Calculated properties

CsTeCl6 in R-3m by r2SCAN+rVV10 -> enthalpy of formation -1.13 eV per atom